titanium(IV) sulfide, two-dimensional structure
functional: DFT-HSE06
calculated smallest valence-to-conduction band gap at the same k-point: 1.207 eV

ordered Ti0.5Zr0.5C [R-3m]
functional: DFT-PBE
ab-plane ρ × λ: 28.73 10⁻¹⁶ Ω m²
c-axis resistivity scaling figure of merit (ρ0λ): 23.19 10⁻¹⁶ Ω m²